First-principles data

Compound & Symmetry & Functional & DOS within ~0.4 eV of EF [states/eV per atom] \\
\hline
Hf6In2N & P-3m1, No. 164 & HSE06 & 0.607 \\